Computed values

1. ordered Ta₀.₁₂₅Nb₀.₈₇₅ (I4/mmm), neutral tantalum antisite on the niobium site (site 1 of 3), 32-atom cell, Ta-rich: DFT-PBEsol ΔEf 0.0 eV
2. Sn₃Ge₄C (P3m1), neutral germanium vacancy (site 3 of 4), 32-atom cell, from the pure elements: DFT-r2SCAN ΔEf 1.4 eV
3. TaPt₃S₄Se₄ (P3m1), neutral platinum vacancy (site 1 of 3), 36-atom cell, from the pure elements: HSE06+D3(BJ) (remark: doubtful: it includes the strain energy of another functional's geometry) ΔEf 5.2 eV
4. B₆P₂AsSb₃ (P3m1), neutral boron vacancy (next to 3 As and 1 Sb), 48-atom cell, from the pure elements: DFT-PBEsol (remark: doubtful) ΔEf 1.4 eV
5. ordered PtS₀.₂₅SeTe₀.₇₅ (Cm), neutral platinum vacancy (next to 5 Se and 1 Te), 24-atom cell, from the pure elements: DFT-HSE06 (remark: doubtful: it includes the strain energy of another functional's geometry) ΔEf 3.0 eV
6. MgRh₂In (P4/mmm), neutral indium antisite on the magnesium site, 32-atom cell, from the pure elements: SevenNet-l3i5 (machine-learned potential) ΔEf 0.2 eV
7. PtPd3In4 (R3), neutral Pd interstitial, 32-atom cell, from the pure elements: DFT-PBEsol ΔEf 2.2 eV
8. InClBr₂ (C2), neutral chlorine antisite on the bromine site (site 1 of 2), 32-atom cell, from the pure elements: r2SCAN+D3(BJ) ΔEf -0.3 eV
9. Mo₂Ir₃B₅ (Imm2), neutral carbon in an interstitial position, 50-atom cell, from the pure elements: DFT-PBEsol ΔEf 3.2 eV
10. ZrRhNiIn (F4̄3m), neutral rhodium vacancy, 32-atom cell, from the pure elements: SevenNet-0 (machine-learned potential) ΔEf 1.3 eV
11. La2Ni3P4 (P-4m2), neutral Ni vacancy (site 2 of 3), 36-atom cell, from the pure elements: PET-OMat-S (machine-learned potential) ΔEf 1.0 eV
12. GaAl₅As₄Sb₂ (P2), neutral arsenic vacancy (site 1 of 3), 24-atom cell, from the pure elements: DFT-HSE06 (remark: doubtful: it includes the strain energy of another functional's geometry) ΔEf 4.1 eV
13. SrGd2Al2O7 (I4/mmm), neutral O vacancy (site 1 of 3), 48-atom cell, from the pure elements: SevenNet-l3i5+D3(BJ) (machine-learned potential) ΔEf 6.8 eV
14. La₂Pd₄CuGa₃ (P4̄m2), neutral palladium vacancy (site 3 of 3), 30-atom cell, from the pure elements: DFT-PBEsol ΔEf 1.4 eV
15. MgZnGa4O8 (R3m), neutral O interstitial, 28-atom cell, from the pure elements: DFT-PBEsol ΔEf 2.3 eV
16. Co2Pd3 (R-3m), neutral Pd vacancy (next to 3 Co and 9 Pd), 35-atom cell, Pd-rich: r2SCAN+rVV10 (remark: doubtful: it includes the strain energy of another functional's geometry) ΔEf 1.5 eV